Formula, Space group, Functional, Result
W2Fe3Si, "P6_3/mmc, hexagonal", MACE-MPA-0 (machine-learned potential), single-crystal elastic constant C44 109.7 GPa; ν (Hill average) 0.338; isotropic aggregate VP 6.361 km s⁻¹; transverse sound velocity vt of the polycrystalline aggregate 3.149 km s⁻¹; θD^el 454.9 K
Ga4BAs3Sb2, "R3m, rhombohedral", MACE-MPA-0 (machine-learned potential), single-crystal elastic constant C44 27.16 GPa; ν (Hill average) 0.288; calculated Vickers hardness (empirical relation) 4.679 GPa; isotropic aggregate VP 4.426 km s⁻¹; transverse sound velocity vt of the polycrystalline aggregate 2.417 km s⁻¹; θD^el 279.2 K